Relaxed structures from a DFT study of Sb on S's site in free-standing monolayer 1T-ZrS2

They can include metastable forms and reference structures, such as a clean host or a free molecule. Learned potentials proposed many of the starting structures, and made any amorphous part.

A slab (S71SbZr36, charge +1), relaxed in HSE06:
108
Lattice="22.0655 0 0 -11.0328 19.1093 0 0 0 19" pbc="T T F"
S 1.826 0.975 7.692
S -0.098 4.276 7.731
S 3.857 4.283 7.806
S 1.867 7.485 7.823
S -7.33 16.89 7.834
S 20.251 1.071 7.938
S 18.269 4.287 7.945
S -1.916 7.459 7.913
S -0.003 10.656 7.921
S 11.025 16.862 7.88
S 5.544 1.119 7.996
S 5.62 7.447 7.999
S -3.716 10.614 7.979
S 7.405 10.607 8.048
S 14.694 10.55 8.048
S 3.726 10.652 7.956
S 12.876 13.682 7.956
S -5.513 13.769 7.967
S -1.836 13.823 7.985
S 1.86 13.842 8.005
S 5.545 13.818 8.022
S 9.198 13.772 8.016
S -3.653 17.006 7.994
S 7.365 16.988 8.008
S 9.211 1.114 8.127
S 12.871 1.095 8.138
S 16.539 1.096 8.084
S 7.384 4.243 8.133
S 16.508 7.402 8.075
S 11.037 10.553 8.078
S 0.018 17.028 8.058
S 3.69 17.016 8.058
S 11.015 4.238 8.202
S 14.697 4.239 8.159
S 9.214 7.39 8.152
S 12.857 7.385 8.161
Zr 1.863 3.24 8.853
Zr 20.094 3.293 9.158
Zr 0.023 6.419 9.237
Zr -7.366 19.007 9.164
Zr 11.075 19.023 9.197
Zr 3.662 6.4 9.285
Zr -1.825 9.575 9.342
Zr 1.853 9.588 9.316
Zr 12.864 15.887 9.295
Zr 5.549 3.24 9.442
Zr 5.516 9.558 9.423
Zr -3.669 12.73 9.411
Zr 14.707 12.736 9.428
Zr 0.008 12.758 9.398
Zr 3.692 12.755 9.43
Zr -5.506 15.881 9.387
Zr -1.836 15.926 9.438
Zr 9.209 15.886 9.439
Zr 7.387 19.096 9.425
Zr -3.681 6.439 9.468
Zr 12.878 9.54 9.544
Zr -5.526 9.574 9.473
Zr 9.201 9.554 9.538
Zr 7.363 12.727 9.467
Zr 11.045 12.711 9.453
Zr 1.848 15.929 9.482
Zr 5.536 15.927 9.462
Zr -3.695 19.09 9.456
Zr -0.004 19.101 9.539
Zr 3.689 19.099 9.516
Zr 12.859 3.187 9.608
Zr 16.512 3.174 9.577
Zr 7.352 6.4 9.576
Zr 11.03 6.368 9.638
Zr 14.713 6.372 9.594
Zr 9.196 3.17 9.653
S 1.818 5.263 10.553
S 3.241 2.046 10.702
S -1.745 5.251 10.713
S 0.024 8.464 10.73
S -9.111 17.975 10.68
S 18.558 2.17 10.819
S 3.639 8.472 10.774
S -1.821 11.664 10.819
S 1.838 11.653 10.812
S -7.352 14.861 10.805
S -3.693 14.86 10.844
S 11.077 14.872 10.831
S -5.613 18.05 10.765
S 9.301 18.094 10.782
S 7.239 2.103 10.944
S 5.401 5.302 10.867
S -3.615 8.51 10.867
S -5.492 11.686 10.873
S 5.508 11.676 10.873
S 9.201 11.694 10.923
S 12.888 11.7 10.91
S -0.005 14.848 10.872
S 3.699 14.858 10.889
S 7.387 14.873 10.888
S -1.881 18.028 10.913
S 1.855 18.032 10.947
S 5.586 18.056 10.901
S 11.029 2.091 11.037
S 14.749 2.1 11.006
S 9.153 5.314 11.043
S 12.891 5.302 11.046
S 16.619 5.319 10.958
S 7.308 8.518 10.951
S 11.032 8.518 11.008
S 14.745 8.516 10.972
Sb 0.739 1.987 11.308

A slab (S71SbZr36, net moment 1 μB), relaxed in HSE06:
108
Lattice="22.0655 0 0 -11.0328 19.1093 0 0 0 19" pbc="T T F"
S 1.834 1.059 7.773
S 5.526 1.061 7.8
S 9.196 1.067 7.824
S 12.859 1.07 7.824
S 16.532 1.063 7.809
S 20.206 1.05 7.768
S -0.005 4.244 7.774
S 3.752 4.289 7.769
S 7.385 4.258 7.821
S 11.041 4.261 7.847
S 18.35 4.269 7.818
S -1.861 7.427 7.845
S 1.843 7.441 7.799
S 5.541 7.451 7.82
S -0.012 10.614 7.831
S 3.683 10.616 7.823
S 7.372 10.616 7.846
S -1.855 13.792 7.844
S 1.83 13.793 7.825
S 5.518 13.787 7.823
S 9.201 13.785 7.85
S 11.033 16.941 7.817
S -7.37 16.97 7.845
S -3.686 16.977 7.831
S -0.012 16.984 7.826
S 3.665 16.979 7.81
S 7.347 16.971 7.807
S 14.701 4.26 7.851
S 9.215 7.443 7.85
S 12.882 7.441 7.878
S 16.555 7.431 7.884
S -3.694 10.611 7.867
S 11.047 10.62 7.877
S 14.711 10.617 7.891
S -5.529 13.79 7.867
S 12.874 13.806 7.883
Zr 1.882 3.211 9.113
Zr 20.198 3.174 9.148
Zr 11.009 19.092 9.147
Zr 3.689 0.013 9.235
Zr 7.357 0.004 9.247
Zr 5.524 3.192 9.24
Zr 0.017 6.375 9.236
Zr 3.689 6.375 9.239
Zr 1.844 9.555 9.246
Zr 1.831 15.92 9.25
Zr 5.507 15.916 9.237
Zr 3.665 19.106 9.237
Zr 11.029 0 9.261
Zr 9.194 3.189 9.266
Zr 12.871 3.185 9.276
Zr 16.544 3.169 9.266
Zr -3.674 6.363 9.315
Zr 7.365 6.375 9.26
Zr 11.037 6.37 9.295
Zr 14.712 6.365 9.308
Zr -1.837 9.549 9.273
Zr 5.521 9.555 9.265
Zr 9.196 9.558 9.295
Zr 12.872 9.556 9.323
Zr 16.549 9.551 9.321
Zr -3.68 12.738 9.297
Zr -0.004 12.737 9.266
Zr 3.675 12.737 9.26
Zr 7.355 12.74 9.274
Zr 11.028 12.743 9.307
Zr 14.707 12.742 9.321
Zr -9.2 15.931 9.314
Zr -5.521 15.929 9.273
Zr -1.844 15.923 9.266
Zr 9.178 15.93 9.265
Zr 7.33 19.095 9.251
S 3.681 2.13 10.638
S 1.847 5.309 10.638
S 7.353 2.123 10.685
S 11.03 2.116 10.7
S 14.708 2.104 10.694
S 18.394 2.106 10.656
S -1.793 5.241 10.674
S 5.516 5.309 10.679
S 9.188 5.306 10.709
S 12.87 5.296 10.729
S 16.557 5.284 10.726
S -3.658 8.483 10.736
S 0.013 8.477 10.685
S 3.676 8.492 10.684
S 7.35 8.49 10.709
S 11.027 8.49 10.738
S -5.511 11.681 10.745
S -1.831 11.672 10.712
S 1.838 11.67 10.69
S 5.509 11.679 10.699
S 9.183 11.683 10.728
S -7.355 14.885 10.736
S -3.68 14.873 10.712
S -0.001 14.862 10.694
S 3.672 14.864 10.682
S 7.337 14.87 10.693
S 11.015 14.882 10.725
S 1.837 18.043 10.683
S 5.503 18.04 10.675
S -9.23 18.121 10.674
S -5.525 18.067 10.685
S -1.846 18.051 10.691
S 9.18 18.06 10.655
S 14.714 8.485 10.751
S 12.866 11.685 10.75
Sb 0.078 2.164 11.232

A slab (S71SbZr36, net moment 1 μB), relaxed in HSE06:
108
Lattice="22.0655 0 0 -11.0328 19.1093 0 0 0 19" pbc="T T F"
S 1.903 1.115 7.695
S 20.155 1.136 7.732
S 5.607 1.089 7.818
S 11.088 16.823 7.781
S 7.321 16.945 7.807
S 9.223 1.075 7.944
S 16.49 1.109 7.898
S 0.002 4.218 7.94
S 3.776 4.309 7.86
S 7.455 4.299 7.931
S 18.299 4.323 7.922
S 5.507 13.749 7.922
S 3.643 16.973 7.893
S 12.855 1.094 7.954
S 11.08 4.289 8.008
S 14.715 4.293 8.042
S 1.837 7.418 7.982
S 5.54 7.442 7.983
S 9.246 7.458 8.033
S -0.02 10.59 8.015
S 3.675 10.586 7.987
S 7.384 10.581 8
S 9.227 13.714 7.96
S -1.866 13.769 8.017
S 1.816 13.767 7.971
S -7.39 16.944 7.973
S -3.685 16.96 7.962
S -0.017 16.977 7.958
S -1.867 7.422 8.057
S 16.551 7.446 8.114
S 12.904 7.464 8.114
S -3.704 10.603 8.098
S 11.075 10.621 8.1
S 14.711 10.636 8.145
S -5.55 13.769 8.087
S 12.888 13.786 8.084
Zr 10.991 19.06 8.861
Zr 3.762 0.062 9.159
Zr 1.937 3.195 9.199
Zr 20.059 3.252 9.166
Zr 7.318 19.065 9.232
Zr 5.548 3.214 9.283
Zr 5.491 15.896 9.297
Zr 9.156 15.922 9.264
Zr 3.663 19.089 9.328
Zr 7.399 0.012 9.366
Zr 11.045 -0.002 9.389
Zr 9.199 3.193 9.402
Zr 12.85 3.187 9.445
Zr 16.482 3.156 9.444
Zr 0.024 6.354 9.412
Zr 3.716 6.382 9.411
Zr 7.386 6.379 9.419
Zr 1.842 9.541 9.431
Zr 5.53 9.557 9.43
Zr -0.003 12.73 9.444
Zr 3.668 12.72 9.395
Zr 7.35 12.738 9.385
Zr -5.51 15.948 9.429
Zr -1.84 15.919 9.408
Zr 1.824 15.909 9.37
Zr 12.84 15.869 9.411
Zr -3.692 6.415 9.543
Zr 11.048 6.375 9.502
Zr -1.828 9.553 9.482
Zr 9.199 9.551 9.492
Zr -3.675 12.747 9.5
Zr 11.005 12.727 9.523
Zr 14.709 6.369 9.553
Zr 12.871 9.558 9.584
Zr 16.54 9.567 9.567
Zr -7.343 12.742 9.601
S 9.215 18.079 10.548
S 3.785 2.093 10.674
S 18.468 2.073 10.71
S 5.547 18.039 10.722
S -5.564 18.127 10.749
S -9.342 18.455 10.699
S 7.361 2.123 10.79
S 11.035 2.102 10.849
S -1.803 5.153 10.813
S 1.854 5.201 10.771
S 5.532 5.275 10.809
S 5.511 11.687 10.837
S 0.006 14.874 10.848
S 3.692 14.873 10.787
S 7.35 14.901 10.755
S 10.98 14.955 10.834
S 1.853 18.038 10.799
S -1.846 18.06 10.824
S 14.721 2.066 10.855
S 9.182 5.29 10.876
S 12.865 5.275 10.94
S 16.565 5.252 10.926
S 0.022 8.438 10.877
S 3.683 8.467 10.864
S 7.344 8.483 10.884
S -1.823 11.676 10.911
S 1.849 11.666 10.86
S 9.15 11.707 10.909
S -3.685 14.906 10.882
S -7.399 14.967 10.915
S -3.646 8.477 10.98
S 11.009 8.486 10.969
S 14.717 8.483 11.002
S -5.497 11.7 10.998
S 12.842 11.709 10.992
Sb 0.491 1.54 11.305

A slab (S71SbZr36, charge -1), relaxed in HSE06:
108
Lattice="22.0655 0 0 -11.0328 19.1093 0 0 0 19" pbc="T T F"
S 9.191 1.055 7.737
S 12.878 1.054 7.739
S 7.352 4.238 7.74
S 11.035 4.24 7.725
S 14.717 4.237 7.74
S 5.507 7.433 7.741
S 9.191 7.43 7.714
S 12.876 7.429 7.713
S 16.561 7.431 7.738
S -3.667 10.616 7.735
S 0.002 10.612 7.747
S 3.67 10.617 7.739
S 7.35 10.621 7.726
S 11.033 10.621 7.713
S 14.717 10.62 7.722
S -5.511 13.81 7.734
S -1.836 13.802 7.733
S 1.841 13.802 7.736
S 5.514 13.81 7.74
S 9.189 13.811 7.741
S 12.877 13.811 7.738
S -3.68 16.989 7.745
S 0.002 16.986 7.735
S 5.497 1.052 7.779
S 16.571 1.051 7.782
S 3.66 4.236 7.812
S 18.408 4.235 7.812
S -1.818 7.42 7.779
S 1.821 7.42 7.781
S -7.355 17.01 7.778
S 3.684 16.989 7.75
S 7.357 17.009 7.783
S 11.033 17.009 7.812
S 1.817 1.075 7.896
S 20.25 1.075 7.897
S 0.001 4.221 7.896
Zr 11.034 6.367 9.143
Zr 9.192 9.557 9.143
Zr 12.875 9.556 9.141
Zr 7.353 0.006 9.187
Zr 11.034 0.004 9.173
Zr 14.715 0.006 9.191
Zr 5.493 3.185 9.198
Zr 9.186 3.186 9.164
Zr 12.88 3.186 9.165
Zr 16.573 3.185 9.2
Zr -3.665 6.351 9.198
Zr 3.667 6.35 9.199
Zr 7.351 6.367 9.154
Zr 14.717 6.367 9.153
Zr -5.512 9.548 9.161
Zr -1.84 9.55 9.186
Zr 5.514 9.548 9.166
Zr 1.843 9.55 9.189
Zr -7.358 12.746 9.161
Zr -3.679 12.739 9.169
Zr 0.001 12.738 9.169
Zr 3.682 12.739 9.174
Zr 7.361 12.747 9.167
Zr 11.034 12.746 9.153
Zr -9.204 15.945 9.198
Zr -5.522 15.926 9.185
Zr -1.839 15.926 9.167
Zr 1.842 15.926 9.17
Zr 5.524 15.926 9.192
Zr 9.206 15.945 9.2
Zr 3.675 0.003 9.27
Zr 18.394 0.003 9.274
Zr 0.001 6.366 9.271
Zr 0.002 0.021 9.357
Zr -1.82 3.176 9.356
Zr 1.821 3.175 9.356
S 7.383 2.123 10.616
S 11.034 2.125 10.598
S 14.686 2.124 10.618
S 5.541 5.322 10.621
S 9.202 5.316 10.588
S 12.866 5.316 10.588
S 16.526 5.323 10.621
S -3.69 8.517 10.615
S 0 8.537 10.647
S 3.691 8.516 10.617
S 7.367 8.495 10.589
S 11.035 8.494 10.575
S 14.703 8.496 10.586
S -5.516 11.678 10.594
S -1.839 11.69 10.607
S 1.839 11.689 10.609
S 5.519 11.678 10.599
S 9.199 11.669 10.589
S 12.871 11.669 10.586
S -7.34 14.84 10.614
S 7.344 14.841 10.619
S 11.035 14.835 10.621
S -3.667 14.857 10.606
S 0 14.863 10.602
S 3.669 14.858 10.611
S -5.478 18.026 10.645
S -1.829 18.042 10.608
S 1.83 18.043 10.61
S 3.763 2.106 10.705
S 18.306 2.108 10.707
S -1.865 5.39 10.705
S 1.867 5.39 10.705
S -9.136 17.984 10.705
S 5.48 18.027 10.65
S 9.139 17.984 10.707
Sb 0.002 2.124 11.287

A slab (S71SbZr36, charge +2, net moment 1 μB), relaxed in rev-vdW-DF2:
108
Lattice="21.9866 0 0 -10.9933 19.041 0 0 0 19" pbc="T T F"
S 1.851 0.988 7.635
S -0.082 4.261 7.719
S 20.142 1.076 7.838
S 3.879 4.336 7.789
S 5.562 1.121 7.946
S 18.13 4.328 7.936
S 1.881 7.443 7.931
S 10.991 16.737 7.885
S -7.328 16.777 7.885
S -1.93 7.435 7.998
S -0.005 10.591 8.026
S -3.647 16.917 8.021
S 7.345 16.884 8.034
S 9.193 1.127 8.134
S 16.446 1.11 8.069
S 5.589 7.43 8.128
S -3.726 10.561 8.112
S 3.721 10.586 8.085
S 12.813 13.642 8.13
S -5.525 13.689 8.091
S -1.842 13.74 8.065
S 5.537 13.732 8.121
S 1.855 13.759 8.079
S 3.674 16.937 8.084
S 0.017 16.951 8.085
S 12.819 1.114 8.161
S 7.402 4.282 8.162
S 14.62 4.268 8.224
S 16.427 7.404 8.2
S 14.619 10.529 8.229
S 7.386 10.561 8.211
S 9.182 13.703 8.163
S 10.986 4.268 8.273
S 9.189 7.403 8.293
S 12.804 7.401 8.313
S 10.998 10.538 8.277
Zr 1.924 3.245 8.78
Zr 11.009 18.907 9.017
Zr 19.959 3.292 9.072
Zr -7.291 18.935 9.109
Zr 0.005 6.382 9.282
Zr 5.56 3.224 9.427
Zr 3.669 6.378 9.434
Zr 1.835 9.539 9.448
Zr 12.833 15.81 9.444
Zr 7.328 19.035 9.386
Zr -1.821 9.536 9.473
Zr -3.653 12.682 9.54
Zr 0.007 12.703 9.505
Zr 3.669 12.702 9.549
Zr -5.467 15.829 9.466
Zr 9.145 15.835 9.547
Zr -1.821 15.862 9.493
Zr 1.836 15.864 9.538
Zr 5.496 15.871 9.521
Zr -3.652 19.023 9.464
Zr 3.661 19.028 9.54
Zr 16.427 3.163 9.619
Zr -3.686 6.416 9.583
Zr 5.494 9.528 9.597
Zr -7.326 12.685 9.628
Zr 7.325 12.684 9.628
Zr 0.002 19.031 9.569
Zr 9.172 3.162 9.708
Zr 12.805 3.177 9.686
Zr 7.337 6.379 9.707
Zr 14.65 6.353 9.74
Zr 9.166 9.524 9.746
Zr 16.476 9.54 9.654
Zr 10.992 12.673 9.68
Zr 10.992 6.35 9.789
Zr 12.825 9.514 9.765
S 1.772 5.096 10.616
S 3.361 2.064 10.653
S -1.734 5.143 10.75
S -9.156 18.093 10.685
S 18.512 2.155 10.8
S -5.611 18.032 10.793
S 9.318 18.131 10.76
S 0.018 8.371 10.853
S 3.606 8.405 10.944
S 5.583 18.022 10.934
S 7.208 2.084 10.974
S 5.383 5.224 10.964
S -3.59 8.453 11.027
S -1.81 11.617 10.961
S 1.821 11.602 10.951
S 5.47 11.644 11.046
S -3.676 14.835 10.953
S -0.008 14.806 10.965
S 3.68 14.825 10.988
S -7.329 14.879 10.96
S 7.348 14.869 11.018
S 11.028 14.897 10.995
S -1.881 17.975 10.963
S 1.848 17.974 11.003
S 10.984 2.066 11.109
S 14.702 2.075 11.072
S 16.567 5.263 11.072
S 7.268 8.467 11.139
S -5.459 11.661 11.064
S 9.146 11.675 11.139
S 12.845 11.683 11.141
S 9.112 5.262 11.174
S 12.843 5.256 11.19
S 10.985 8.472 11.22
S 14.701 8.471 11.173
Sb 0.907 1.933 11.365

A slab (S71SbZr36, charge +1, net moment 2 μB), relaxed in rev-vdW-DF2:
108
Lattice="21.9866 0 0 -10.9933 19.041 0 0 0 19" pbc="T T F"
S 1.864 1.04 7.725
S 20.124 1.04 7.727
S 0 4.267 7.727
S 5.546 1.09 7.923
S 16.442 1.089 7.924
S 3.793 4.305 7.856
S 18.195 4.305 7.857
S -1.883 7.43 7.924
S 1.884 7.431 7.924
S 10.994 16.777 7.856
S -7.332 16.867 7.923
S 7.333 16.868 7.923
S 9.179 1.092 8.019
S 12.809 1.092 8.019
S 5.537 7.419 8.05
S -3.702 10.575 8.019
S 0.001 10.586 7.971
S 3.703 10.576 8.019
S -5.517 13.72 8.019
S -1.842 13.746 7.998
S 1.843 13.746 7.998
S 5.518 13.72 8.019
S 9.17 13.71 8.049
S 12.818 13.71 8.05
S -3.657 16.921 7.971
S 0.001 16.937 7.998
S 3.658 16.921 7.971
S 7.362 4.259 8.05
S 10.994 4.261 8.093
S 14.627 4.259 8.05
S 9.176 7.413 8.124
S 12.812 7.413 8.124
S 16.451 7.418 8.05
S 7.356 10.563 8.092
S 10.994 10.561 8.124
S 14.632 10.563 8.092
Zr 1.905 3.215 9.021
Zr 20.082 3.215 9.023
Zr 10.994 18.957 9.021
Zr 0.001 6.375 9.278
Zr -7.304 19.027 9.277
Zr 7.305 19.027 9.278
Zr 5.514 3.166 9.442
Zr 16.473 3.168 9.443
Zr -3.666 6.365 9.443
Zr 3.669 6.365 9.442
Zr -1.832 9.53 9.412
Zr 1.833 9.53 9.411
Zr 0.001 12.698 9.439
Zr -9.146 15.855 9.442
Zr -5.488 15.862 9.411
Zr -1.828 15.865 9.439
Zr 1.829 15.865 9.439
Zr 5.489 15.862 9.411
Zr 9.148 15.856 9.442
Zr -3.655 19.036 9.411
Zr 3.657 19.036 9.411
Zr 10.994 -0.001 9.469
Zr 9.165 3.177 9.521
Zr 12.822 3.177 9.522
Zr 7.334 6.349 9.545
Zr 14.655 6.349 9.545
Zr 5.502 9.522 9.521
Zr 16.486 9.522 9.521
Zr -3.664 12.694 9.468
Zr 3.664 12.694 9.468
Zr 7.331 12.689 9.521
Zr 10.994 12.689 9.545
Zr 14.658 12.689 9.521
Zr 10.994 6.349 9.59
Zr 9.163 9.519 9.589
Zr 12.824 9.519 9.589
S 3.522 2.117 10.705
S 18.466 2.118 10.706
S -1.762 5.164 10.706
S 1.763 5.164 10.706
S -9.234 18.106 10.705
S 9.236 18.105 10.705
S 0.001 8.398 10.82
S -5.552 18.015 10.819
S 5.553 18.015 10.82
S 7.284 2.091 10.91
S 14.704 2.091 10.91
S 5.442 5.257 10.917
S 16.546 5.257 10.917
S -3.62 8.436 10.91
S 3.621 8.435 10.91
S -1.82 11.618 10.892
S 1.821 11.618 10.892
S -3.673 14.828 10.892
S 0.001 14.809 10.892
S 3.675 14.828 10.892
S -7.33 14.861 10.91
S 7.331 14.861 10.909
S 10.994 14.873 10.916
S -1.853 17.982 10.892
S 1.854 17.982 10.892
S 10.994 2.093 10.956
S 9.143 5.268 11.005
S 12.845 5.268 11.005
S 7.302 8.457 11.005
S 10.994 8.462 11.043
S 14.686 8.457 11.005
S -5.477 11.647 10.956
S 5.478 11.647 10.956
S 9.153 11.663 11.005
S 12.835 11.663 11.005
Sb 0.002 2.114 11.275

A slab (S71SbZr36, net moment 1 μB), relaxed in rev-vdW-DF2:
108
Lattice="21.9866 0 0 -10.9933 19.041 0 0 0 19" pbc="T T F"
S 1.842 1.046 7.76
S 20.123 1.041 7.768
S 5.519 1.063 7.831
S 16.465 1.064 7.847
S -0.006 4.247 7.763
S 3.754 4.283 7.792
S 18.267 4.27 7.846
S 1.846 7.422 7.832
S 7.321 16.901 7.845
S 10.999 16.855 7.841
S 9.169 1.068 7.879
S 12.812 1.073 7.882
S 7.364 4.244 7.874
S 14.645 4.25 7.911
S 11.005 4.251 7.914
S -1.863 7.409 7.881
S 5.526 7.429 7.873
S 9.187 7.419 7.917
S 16.491 7.41 7.944
S -3.687 10.574 7.924
S -0.01 10.58 7.878
S 3.677 10.58 7.878
S 7.352 10.577 7.913
S 11.012 10.58 7.949
S -5.511 13.734 7.924
S -1.848 13.743 7.896
S 1.828 13.743 7.88
S 5.502 13.732 7.88
S 9.17 13.729 7.908
S 12.831 13.749 7.942
S -7.341 16.896 7.878
S -3.668 16.916 7.878
S -0.009 16.927 7.88
S 3.653 16.919 7.86
S 12.837 7.419 7.95
S 14.657 10.578 7.961
Zr 1.871 3.197 9.098
Zr 20.13 3.169 9.146
Zr 10.976 19.021 9.139
Zr 3.688 0.01 9.269
Zr 7.336 0.007 9.311
Zr 10.992 0.003 9.34
Zr 14.647 -0.002 9.304
Zr 5.497 3.18 9.304
Zr 9.158 3.18 9.346
Zr 16.495 3.155 9.334
Zr 3.669 6.345 9.303
Zr 0.021 6.363 9.273
Zr 7.337 6.352 9.332
Zr -1.829 9.518 9.335
Zr 1.842 9.523 9.311
Zr 5.501 9.515 9.345
Zr -0.001 12.693 9.336
Zr 3.667 12.691 9.339
Zr -5.498 15.871 9.334
Zr -1.834 15.867 9.336
Zr 1.826 15.864 9.32
Zr 5.49 15.858 9.303
Zr 9.148 15.88 9.329
Zr 7.302 19.024 9.298
Zr 12.829 3.175 9.361
Zr -3.656 6.34 9.384
Zr 10.998 6.346 9.386
Zr 14.662 6.34 9.393
Zr 9.162 9.525 9.385
Zr 12.825 9.52 9.421
Zr 16.49 9.516 9.409
Zr -3.664 12.694 9.374
Zr 7.332 12.696 9.358
Zr 10.989 12.7 9.39
Zr 14.654 12.696 9.408
Zr -9.164 15.878 9.382
S 3.637 2.119 10.69
S 18.359 2.098 10.714
S -1.768 5.203 10.73
S 1.824 5.265 10.69
S 9.165 18.021 10.71
S -9.205 18.083 10.726
S 7.317 2.113 10.773
S 10.99 2.108 10.799
S 14.667 2.095 10.787
S 5.487 5.284 10.765
S 9.149 5.286 10.811
S 12.829 5.276 10.836
S 16.51 5.261 10.818
S -3.633 8.448 10.828
S 0.015 8.437 10.76
S 3.657 8.454 10.773
S 7.32 8.455 10.81
S -5.486 11.643 10.848
S -1.82 11.628 10.801
S 1.83 11.625 10.781
S 5.489 11.637 10.797
S 9.151 11.645 10.834
S -7.327 14.845 10.827
S -3.666 14.825 10.801
S 0.001 14.81 10.784
S 3.663 14.814 10.774
S 7.316 14.827 10.785
S 10.978 14.841 10.814
S -5.514 18.009 10.758
S -1.844 17.987 10.781
S 1.836 17.979 10.775
S 5.494 17.981 10.755
S 10.987 8.459 10.85
S 14.667 8.453 10.86
S 12.821 11.649 10.859
Sb 0.075 2.151 11.24

A slab (S71SbZr36, charge -1), relaxed in rev-vdW-DF2:
108
Lattice="21.9866 0 0 -10.9933 19.041 0 0 0 19" pbc="T T F"
S 9.158 1.05 7.74
S 12.828 1.05 7.74
S 7.324 4.222 7.739
S 10.994 4.224 7.728
S 14.664 4.221 7.739
S 5.485 7.405 7.74
S 9.157 7.402 7.715
S 12.829 7.402 7.715
S 16.501 7.405 7.739
S -3.656 10.579 7.741
S 3.656 10.579 7.741
S 7.322 10.581 7.727
S 10.993 10.582 7.714
S 14.664 10.582 7.727
S -5.491 13.758 7.74
S -1.832 13.752 7.741
S 1.832 13.752 7.741
S 5.491 13.758 7.74
S 9.155 13.762 7.739
S 12.832 13.761 7.738
S -3.666 16.927 7.749
S 0 16.925 7.741
S 3.666 16.926 7.75
S 5.481 1.047 7.773
S 16.505 1.048 7.773
S 3.65 4.223 7.795
S 18.337 4.223 7.795
S -1.815 7.398 7.774
S 1.816 7.397 7.774
S 0 10.576 7.75
S -7.326 16.944 7.772
S 7.328 16.943 7.772
S 10.993 16.942 7.794
S 1.817 1.066 7.861
S 20.169 1.067 7.862
S 0 4.214 7.862
Zr 7.326 0.006 9.207
Zr 10.994 0.003 9.198
Zr 14.662 0.005 9.206
Zr 5.471 3.171 9.212
Zr 9.151 3.173 9.185
Zr 12.834 3.173 9.186
Zr 16.512 3.173 9.214
Zr -3.65 6.326 9.213
Zr 3.653 6.328 9.214
Zr 7.324 6.343 9.172
Zr 10.993 6.344 9.164
Zr 14.663 6.345 9.172
Zr -5.492 9.513 9.185
Zr -1.835 9.514 9.208
Zr 1.835 9.515 9.207
Zr 5.493 9.514 9.186
Zr 9.158 9.522 9.164
Zr 12.828 9.523 9.163
Zr -7.333 12.702 9.185
Zr -3.667 12.692 9.198
Zr 0 12.692 9.194
Zr 3.667 12.693 9.198
Zr 7.334 12.703 9.184
Zr 10.992 12.701 9.17
Zr -9.173 15.889 9.209
Zr -5.504 15.868 9.206
Zr -1.835 15.868 9.194
Zr 1.833 15.868 9.195
Zr 5.503 15.868 9.206
Zr 9.171 15.89 9.215
Zr 0.002 0.015 9.327
Zr 3.663 0.001 9.278
Zr 18.325 0.001 9.275
Zr -1.822 3.167 9.328
Zr 1.818 3.167 9.327
Zr 0.002 6.345 9.278
S 10.994 2.119 10.639
S 9.166 5.296 10.628
S 12.821 5.297 10.628
S 7.338 8.463 10.628
S 10.993 8.463 10.615
S 14.649 8.463 10.627
S -5.5 11.634 10.638
S 5.5 11.635 10.638
S 9.165 11.629 10.627
S 12.821 11.628 10.627
S 0 14.81 10.647
S 3.732 2.097 10.726
S 7.35 2.116 10.655
S 14.637 2.116 10.655
S 18.256 2.098 10.726
S 5.516 5.3 10.656
S 16.471 5.3 10.656
S -1.851 5.355 10.727
S 1.85 5.355 10.727
S -3.675 8.481 10.655
S 0.001 8.501 10.682
S 3.675 8.481 10.656
S -1.833 11.645 10.652
S 1.833 11.645 10.652
S -7.319 14.792 10.653
S -3.657 14.805 10.651
S 3.658 14.805 10.651
S 7.318 14.791 10.654
S 10.995 14.788 10.655
S -9.113 17.934 10.726
S 9.112 17.934 10.726
S -5.464 17.964 10.681
S -1.825 17.979 10.651
S 1.825 17.979 10.651
S 5.464 17.964 10.681
Sb 0.001 2.114 11.286
